Calculated properties

compound	symmetry	case	method	result
ZnInF6	R-3, rhombohedral	+3.6% shear strain between [0001] and [1-100]	DFT (PBEsol)	density of states within about 0.2 eV of the Fermi level 0.963 states/eV per atom; energy relative to the unstrained cell 1.881 meV/atom; shear stress 1.202 GPa
Tl2HgSiSe4	I-42m, tetragonal	-1.5% biaxial strain in the (100) plane	DFT (PBEsol)	energy relative to the unstrained cell 2.206 meV/atom; mean in-plane stress, positive in tension -0.914 GPa